| Formula | Case | Theory | Remark | Binding energy of NH2 at the defect relative to a free NH2 radical (positive if bound), same charge 0 before and after [eV] | Binding energy relative to the gas-phase NH2 radical (positive when bound), Fermi energy at the VBM of Si0.75Ge0.25 [eV] | E_bind (gas-phase NH2 radical reference, >0 = bound), E_F at midgap of Si0.75Ge0.25 [eV] | ΔE_b (positive if bound) relative to a free NH2 radical for E_F = E_CBM(Si0.75Ge0.25) [eV] |
|---|---|---|---|---|---|---|---|
| a Si dangling bond (backed by three O) with added NH2 near the interface of SiO2 on Si0.75Ge0.25(001) strained to Si | 3.6 Å into the amorphous SiO2 from interface 2 | r2SCAN meta-GGA | one site in one model; the site was built around H, so may be tight; a lower structure may be missing; not checked against measurements | 4.94 | 4.94 | 4.94 | 4.94 |